Calculated properties

compound & space group & functional & zone efficiency of a planar lens at 633 nm [%] \\
\hline
Ti$_8$Hg$_6$PbSrO$_{24}$ & R$\bar{3}$, rhombohedral & Meep, on r2SCAN with the gap of HSE06 & 64 \\